DFT results

| formula | case | theory | remark | result |
|---|---|---|---|---|
| clean (110)-oriented GaAs surface | surface Ga atom (bonded to 3 As, and to N of the adsorbate; 0.1 Å below the adsorbate-free surface's top heavy atom; one of 2 alike) beside the adsorbed product of the step Ti(NMe2)4 → Ti(NMe2)3* + NMe2*, surface coverage 0.74 nm⁻² | r2SCAN+rVV10 | the product may have lower forms | shortest Ga–As bond length 2.45 Å; max. Ga-As bond distance 2.57 Å; interatomic distance of the Ga-N bond (substrate to adsorbate) 1.86 Å |
| clean (110)-oriented In0.5Ga0.5As surface | surface Ga atom (bonded to 3 As, and to O of the adsorbate; 0.6 Å below the adsorbate-free surface's top heavy atom) beside intact adsorbed acetylacetone (enol), surface coverage 0.69 nm⁻² | r2SCAN+rVV10 | the alloy is an ordered stand-in | shortest Ga–As bond length 2.45 Å; max. Ga-As bond distance 2.47 Å; interatomic distance of the Ga-O bond (substrate to adsorbate) 2.08 Å |